DFT results

Crystal & Space group & System & expt. & Theory & Remark & Result \\
\hline
In$_{3}$Al$_{2}$P$_{4}$As & No. 160 & - & - & DFT (PBEsol) & - & elastic tensor component C$_{13}$ 39.83 GPa; elastic tensor component C$_{33}$ 135.9 GPa; elastic tensor component C$_{44}$ 30.99 GPa; VRH Poisson's ratio 0.286; hardness (Vickers, empirical estimate) 5.360 GPa; polycrystalline longitudinal sound velocity 5.339 km s⁻¹ \\
Ru2IrSi3 & P4/mmm & - & - & PET-OMat-S (machine-learned potential) & - & lowest optical-branch frequency at the BZ center (negative for an imaginary mode) 77.05 1/cm \\
CdZn$_{4}$SeTe$_{4}$ & No. 160 & +1.2% (10-10) biaxial strain & - & r2SCAN meta-GGA & without LO-TO splitting & highest phonon wavenumber at q = 0 (without LO–TO splitting) 215 1/cm \\
Mo$_{4}$ZnAlC$_{2}$ & No. 187 & - & - & optB88-vdW & - & DOS within ~0.2 eV of E$_{F}$ 0.503 states/eV per atom \\
K$_{3}$Ag$_{2}$AuCl$_{6}$ & No. 12 & - & - & DFT (PBEsol) & doubtful & hole eff. mass (directional harmonic avg.) 3.045 m₀ \\
RbAuSeS & No. 26 & - & - & mTASK & doubtful & hole eff. mass (directional harmonic avg.) 3.819 m₀ \\
Ba$_{2}$LuAgO$_{4}$ & No. 123 & in the Ba$_{2}$ScAgO$_{4}$ lattice & - & DD-r2SCANH & - & calculated lowest direct bandgap 3.441 eV \\
alpha-cristobalite germanium dioxide & - & - & GeO2 (phase not stated): formation enthalpy -580 kJ/mol (298 K) & r2SCAN meta-GGA & - & formation energy from the elements -1.75 eV per atom \\
NbTiC$_{2}$ & No. 59 & - & - & SG4 & - & formation energy from the elements -0.81 eV per atom \\
ZrVW$_{2}$ & No. 123 & in the NbVW$_{2}$ lattice & - & r2SCAN meta-GGA & - & lowest optical-branch frequency at the BZ center (negative for an imaginary mode) 91.82 1/cm; 300 K lattice-scattering resistivity in the basal plane 17.74 μΩ·cm; phonon-limited resistivity along the c axis at 300 K 21.85 μΩ·cm; dimensionless electron–phonon coupling λ$_{el}$-ph 0.998; average distance an electron travels between collisions at 300 K 3.221 nm \\
CoAlSi & No. 11 & - & - & mBEEF & - & DOS within ~0.2 eV of E$_{F}$ 0.464 states/eV per atom \\
Li2GeSe3 & Imm2 & - & - & M11 & - & calculated electronic band gap 6.31 eV \\